compound	space group	functional	result
BaV3S6	P-1	DFT (r2SCAN)	V/N 23.2 Å³/atom
Hf3N3SeCl	R-3m	r2SCAN+rVV10	density ρ 9.20 g cm⁻³; signed distance to the hull of all other phases (positive above) 1 meV atom⁻¹; cohesive energy 6.85 eV/atom
BaCrSi2O6	I4/mmm	r2SCAN+U	formation enthalpy -3.00 eV/atom
RbGaF4	I41/a	DFT (r2SCAN)	density ρ 3.66 g cm⁻³; cohesive energy 4.14 eV/atom